crystal & space group & case & method & remark & result & expt. \\
\hline
FeB-type YNi & - & +1.12% shear strain between [010] and [001] & PBE & - & DOS within ~0.2 eV of E_F 0.751 states/eV per atom; strain energy per atom 0.234 meV per atom; τ 0.421 GPa & - \\
β-pyrochlore CsW₂O₆ & - & +2% biaxial strain in the (001) plane & PBE & - & theoretical band gap 0.00 eV & - \\
MgPbBi2 & P4/mmm & -2.4% biaxial strain in the (001) plane & LDA & doubtful & strain energy per atom 6.116 meV per atom & - \\
PbSnO₂Se & P4/mmm & - & SevenNet-l3i5 (machine-learned potential) & without LO-TO splitting & top zone-centre optical mode 496 cm-1 & - \\
WC-type molybdenum mononitride & - & - & LDA & - & theoretical band gap 0.00 eV & MoN (hexagonal, ordered, P63mc): band gap 0 eV (a metal, no gap) \\
Cd3ZnSe4 & Pm & - & PBEsol & - & formation enthalpy -0.57 eV/atom & - \\
TaVS₄ & P-6m2 & - & PBE+D3(BJ) & - & DOS within ~0.2 eV of E_F 0.598 states/eV per atom; spin polarization around the Fermi energy -19.81 %; largest local spin magnetic moment μ_spin 0.816 Bohr magnetons & - \\
Sn₃SSe₂ & P-3m1 & - & SCAN & - & lowest zone-centre optic mode frequency (negative when imaginary) -88.67 cm-1 & - \\